Simulation summary

Q: What does GGA-PBEsol give for IrNiO4 [I41md]?
A: The elastic constant C13 is 186.3 GPa, the elastic constant C33 is 319.4 GPa, the elastic constant C44 is 98.65 GPa, the largest spin moment on one atom is 0.543 μB, the Poisson's ratio (Hill average) is 0.404 and the longitudinal speed of sound in a polycrystal is 5.798 km/s.

Task: estimate the r2SCAN+SOC result for N substituting for C (next to 6 Hf) in Hf2Ti3Al2C3 [R3m] (1 in 12) (remark: doubtful: it includes the strain energy of another functional's geometry).
Answer: substitution energy -2.0 eV

Q: What does HSE06 hybrid DFT give for Ga substituting for Zn in TaRh2Zn [I4/mmm] (1 in 8) (remark: doubtful: it includes the strain energy of another functional's geometry)?
A: The substitution energy is -0.5 eV.

Q: What does r2SCAN meta-GGA give for the (101) surface of ZrCd [P4/nmm] (8.7 Å film)?
A: The computed band gap is 0.0 eV.